DFT results

DFT (r2SCAN) run on TiRu2RhAl2 in #65, ε = +2.4% along [010], all other strain components zero finished: calculated band gap = 0.00 eV